Computed values

At the DD-RSH-CAM level, yttrium incorporated on the magnesium sublattice (Y$_{\mathrm{Mg}}$) in MgZn$_7$Se$_8$ (F$\bar{4}$3m) (alloy with an ordered atomic arrangement) shows a closest yttrium–selenium distance, charge state +1 of 2.67 Å and an off-centre displacement of the Y atom at charge +1 of 0.04 Å.